First-principles data

## ZrGeN2 in P4/mmm
MACE-MPA-0 (machine-learned potential) results
K0: 151 GPa